- YAu2Si2 in I4/mmm, neutral Y-site vacancy (V(Y)), periodic cell with 25 atoms: r²SCAN electronic DOS in a window of about ±0.4 eV centered on the Fermi energy 0.269 states/eV per atom
- Mn3Ge in P63/mmc: GGA-PBEsol electronic DOS in a window of about ±0.4 eV centered on the Fermi energy 1.229 states/eV per atom, electron spin polarization in an energy window around E_F 40.01 %, largest on-site spin moment 1.463 μ_B [experiment: ordered moment = 2 μB (hexagonal, for Mn, neutron diffraction)]